Q: What does SCAN+rVV10 give for ordered CdTe0.5S0.5 [P-4m2]?
A: The alloy formation enthalpy from the F-43m parent compounds CdTe and CdS is 37.27 meV/atom.